Calculated properties

PBEsol ΔSCF on r²SCAN+rVV10 geometries gives an Al atom (bonded to 3 C, and to F of the surface) of intact adsorbed AlEt3 on 2×1-reconstructed Si(100) slab with both atoms of every dimer singly F-terminated (coverage 0.85 × 10¹⁴ cm⁻²) (remark: not checked against measurements; at best metastable, as a reacted form is lower) an Al 2p3/2 CLS (reference: Al coordinated to 3 C in a free Et3Al molecule) of -1.16 eV.
PBEsol ΔSCF on r²SCAN+rVV10 geometries predicts that an Al atom (in AlCl2; bonded to 2 Cl, and to Co of the surface) of reacted AlMeCl2 (split into AlCl2 (on Co) and CH3 (on Si)) on adsorbate-free (111) surface of CoSi2 with Si/Co/Si as its top three atomic layers (coverage 0.91 × 10¹⁴ cm⁻²) (remark: not checked against measurements; other products may be lower) has a core-level Al 2p3/2 binding-energy shift (relative to Al bonded to C and 2 Cl in gaseous AlMeCl2, after adding the adsorbate-free surface's work function) of -2.68 eV.
CCSD(T) with a fixed core hole on r²SCAN+rVV10 geometries predicts that an Al atom (bonded to 3 F) of gaseous aluminium trifluoride (AlF3) (isolated, in vacuum) (remark: its lab check passed, but lacked some of these elements) has an Al 2p3/2 binding energy shift relative to Al bonded to 3 Cl in gas-phase AlCl3 of 0.81 eV.
r²SCAN ΔSCF on r²SCAN+rVV10 geometries gives a surface Al atom (bonded to 3 N, and to N of the adsorbate; level with the adsorbate-free surface's top heavy atom; one of 2 alike) beside adsorbed HfCp(NMe2)3 (with a ligand detached from its metal) on bare AlN(10-10) (coverage 0.59 per nm²) (remark: its lab check passed, but had no case like this; partly dissociated, with a bond stretched by over 18%; at best metastable, as a reacted form is lower) an E_B(Al 2p3/2) − E_B(substrate Al 2p3/2) of 0.53 eV, an Al 2p3/2 XPS shift due to initial-state effects, measured from the substrate's own peak of 0.50 eV and a ΔBE_final(Al 2p3/2) vs. substrate peak of 0.03 eV.
HSE06 ΔSCF on r²SCAN+rVV10 geometries gives a surface Al atom (bonded to 3 O, and to N of the adsorbate; 0.4 Å above the adsorbate-free surface's top heavy atom; Al-O 1.72 to 1.73 Å, Al-adsorbate N 1.99 Å) beside intact adsorbed Ta(NMe2)5 on bare (0001) surface of α-Al2O3 (coverage 0.73 × 10¹⁴ cm⁻²) (remark: its lab check passed, but had no case like this; partly dissociated, with a bond stretched by over 18%; at best metastable, as a reacted form is lower) an E_B(Al 2p3/2) − E_B(substrate Al 2p3/2) of -0.61 eV.
r²SCAN ΔSCF on r²SCAN+rVV10 geometries predicts that an Al atom (bonded to 3 N, and to 3 Mo of the surface) of intact adsorbed Al(NMe2)3 on clean Mo(110) (coverage 0.89 × 10¹⁴ cm⁻²) (remark: not checked against measurements) has a core-level Al 2p3/2 binding-energy shift (relative to Al bonded to 3 N in gaseous Al(NMe2)3, after adding the adsorbate-free surface's work function) of -0.61 eV, an initial-state part of the Al 2p3/2 shift (relative to Al bonded to 3 N in gaseous Al(NMe2)3, after adding the adsorbate-free surface's work function) of 1.95 eV and a final-state (screening) part of the Al 2p3/2 shift (relative to Al bonded to 3 N in gaseous Al(NMe2)3, after adding the adsorbate-free surface's work function) of -2.56 eV.
r²SCAN ΔSCF on r²SCAN+rVV10 geometries gives an Al atom (in CH3Al; bonded to C, and to 3 O of the surface) of the adsorbed product of the step O-H* + O-AlMe2* → (O)2AlMe* + CH4 (earlier: AlMe3 monomer binds at O-H and loses Me as CH4) on hydroxylated hexagonal La2O3(0001), with 10.0 OH per nm² (coverage 0.83 per nm²) (remark: not checked against measurements; one of several forms of this termination; the surface is metastable, as it has a lower form; the product may have lower forms; a little less sure, as it converged slowly) an Al 2p3/2 binding energy shift relative to Al bonded to 3 C in gas-phase trimethylaluminum of -3.09 eV and a final-state (screening) contribution to the Al 2p3/2 core-level shift relative to Al bonded to 3 C in gaseous AlMe3 of -1.27 eV.
r²SCAN ΔSCF on r²SCAN+rVV10 geometries predicts that an Al atom (bonded to 3 C, and to Ge of the surface) of intact adsorbed AlEt3 on bare Ge(100), with buckled dimers (p(2×2)) (coverage 0.78 per nm²) (remark: not checked against measurements; at best metastable, as a reacted form is lower) has an Al 2p3/2 CLS (reference: Al coordinated to 3 C in a free Et3Al molecule) of -2.54 eV, an initial-state part of the Al 2p3/2 shift (relative to Al bonded to 3 C in gaseous AlEt3) of -0.33 eV and a final-state (screening) part of the Al 2p3/2 shift (relative to Al bonded to 3 C in gaseous AlEt3) of -2.21 eV.